compound & symmetry & method & refractive index & n_max − n_min \\
\hline
Ba₃Hf₃O₁₂B₂ & P6̄2m, hexagonal & r²SCAN, of the electrons alone, at long wavelengths & 1.910 & 0.042 \\